DFT results

mBJ predicts that orthorhombic ordered PbZnTe0.5Se1.5 [Fmm2] has a calculated Eg^dir of 1.394 eV. GGA-PBE predicts that orthorhombic Al2 Sn1 Zr1 [Pmm2] (+1% uniaxial strain along [100]) has a volume per atom of 20 A^3/atom.